r²SCAN-L gives Pb5STe4 in C2/m (remark: doubtful: it includes the strain energy of another functional's geometry) an energy of formation of -0.53 eV per atom.
MACE-MPA-0 (machine-learned potential) gives a neutral S vacancy (next to 3 Mg and 3 Pb) in MgPb2S2Se in P3m1 (24-atom cell, from the pure elements) a defect formation energy of 2.28 eV.
HISS gives Sb at the Sn position in SnZnCdSe4 in I-4 (sublattice concentration 1/5) a calculated widest gap near the Fermi level of 1.115 eV, a calculated gap between filled and empty levels of 0.598 eV, a net spin moment of the cell of 1 μB and a largest spin moment on one atom of 0.145 μB.
r²SCAN+rVV10 predicts that Mn at the Rh position (site 1 of 2) in Co13Rh3 in P-6m2 (sublattice concentration 1/9) (remark: doubtful: it includes the strain energy of another functional's geometry) has a substitution energy of -0.06 eV.
PBEsol gives Ga2RuMg in P21/c a volume of 16.2 Å³ per atom.
v2-sregTM gives the (010) surface of CuMoO4-III in P-1 (14.5 Å film) (remark: not the ground state) an electron affinity of 6.38 eV.
HSE03 gives the (10-10) surface of La3Bi2Se in P-3m1 (3.9 Å film) a calculated band gap of 0.00 eV.
HSE06 gives the (100) surface of SnTe3 in P4/nmm (8.8 Å film) a calculated band gap of 0.00 eV.
HSE12s gives In3PSb2(010) surface in Cm (20.1 Å thick film) an electron affinity of 4.05 eV.
MS0 predicts that stannite Cu2ZnGeS4 in I-42m has a calculated widest gap near the Fermi level of 0.776 eV and a calculated gap between filled and empty levels of 0.776 eV. As measured, it has a band gap of 2.25 eV (stannite, 300 K, direct).
HSE06 predicts that Mo at the W position (site 2 of 3) in W3TaN4 in Pmm2 (sublattice concentration 1/12) (remark: doubtful: the cell isn't fully relaxed) has a density of states within about 0.4 eV of the Fermi level of 0.358 states/eV per atom.
r²SCAN gives Nb4VRu in Cmmm a volume of 16.4 Å³ per atom.